When Al1 Co2 Ge1 Ta2(113) surface [P4̄m2, No. 115] is calculated with r²SCAN, the work function is 4.45 eV. We ran r²SCAN on N3 Nb1 Ti2(110) surface [P4/nmm, No. 129] and found that its work function is 2.87 eV. We ran r²SCAN on the (100) surface of RuO2 [Pa-3] and found that its work function is 5.21 eV. Experiment gives RuO2 (P42/mnm) a work function of 5 eV. We ran r²SCAN on the (001) surface of MgB2C [Cmcm] and found that its work function is 2.99 eV.